Computed values

Task: estimate the r²SCAN result for BaC<sub>2</sub>N<sub>2</sub>S<sub>2</sub> in #15.
Answer: static relative permittivity 7.0